{"compound": "cubic perovskite LaScO3", "space_group": "Pm-3m", "method": "PBEsol", "remark": "doubtful", "energy relative to the P2/m phase [meV/atom]": -8.68}
{"compound": "Mo1 Nb1", "space_group": "Cmmm, no. 65", "method": "AM05", "remark": "doubtful: it includes the strain energy of another functional's geometry", "energy relative to the P2/m phase [meV/atom]": -13.29}
{"compound": "RuRhAl2", "space_group": "Fm-3m", "method": "WC", "remark": "doubtful: it includes the strain energy of another functional's geometry", "energy relative to the P2/m phase [meV/atom]": -4.61}
{"compound": "GaAlN2", "space_group": "Pna21", "method": "MACE-MPA-0 (machine-learned potential)", "energy relative to the P2/m phase [meV/atom]": -382.4}